{"compound": "La₄SnSe₃", "space_group": "I4/mmm", "method": "rev-vdW-DF2", "calculated band gap [eV]": 0.00}
{"compound": "magnesium boron nitride (Mg₃BN₃)", "space_group": "P6₃/mmc", "system": "-3% equibiaxial strain in (0001)", "method": "revM06", "calculated band gap [eV]": 4.71}
{"compound": "GaAl₂PAs₂", "space_group": "P3m1", "system": "-1.2% equibiaxial strain in (0001)", "method": "DFT-PBEsol", "strain energy [meV per atom]": 3.588, "mean in-plane normal stress in the tension-positive convention [GPa]": -2.120}
{"compound": "Rb₂LiAlH₆", "space_group": "P-3m1", "method": "AFQMC", "E_coh [eV per atom]": 2.453}
{"compound": "Al₄HfTiO₁₀", "space_group": "Amm2", "method": "DFT-HSE06", "calculated band gap [eV]": 4.99}
{"compound": "GaSnSe₃", "space_group": "P-31m", "system": "+1.5% equibiaxial strain in (0001)", "method": "r2SCAN+D3(BJ)", "remark": "doubtful: the gap is so narrow that the bands may be crossed or inverted", "calculated band gap [eV]": 0.11}
{"compound": "Pb₂Zn₂SSe₃", "space_group": "R3m", "system": "fixed Hg₂Zn₂SSe₃ cell", "method": "MACE-MPA-0 (machine-learned potential)", "remark": "without LO-TO splitting", "highest phonon wavenumber at q = 0 (without LO–TO splitting) [1/cm]": 251}
{"compound": "Au₂Ag₂In₃Sn₅", "space_group": "Fmm2", "method": "r2SCAN+SOC", "volume per atom [Å3/atom]": 24.6}